low-cristobalite SiO2(101) (single-silanol coverage: 4.9 nm⁻²), gain peak (mostly the antisymmetric C-H stretch of CH2 bonded to C and Zn) in the infrared difference spectrum (after less before, reacting groups only, field normal to the surface, 20 cm-1 line width) of the step Hf-O-H* + ZnEt2 → Hf-O-ZnEt* + C2H6 (earlier: HfCl4 binds at O-H and loses Cl as HCl, then H2O replaces the grafted group's Cl with OH, releasing HCl (three times)), 1.6 nm² per periodic cell by r2SCAN+rVV10 (remark: not checked against measurements; the product may have lower forms) => IR intensity gain per cell, expressed as a single line of equal peak height 7.6 km/mol